Simulation summary

With RPBE on r2SCAN+rVV10 geometries, we obtain for a short-circuited W(110)/wurtzite Al0.67Sc0.33N(0001)/W(110) capacitor (8 cation planes thick, ordered alloy with zigzag chains of the rarer cation, bcc W strained to fit the film, abrupt single-domain model, with 1/3 N removed for each outermost cation at its top interface, polarized away from the top interface) (remark: not checked against measurements; includes any change in the interface's reconstruction) an energy change from the stoichiometric interface (relative to N2 at 0 K, uncorrected) of 1.36 eV per N removed.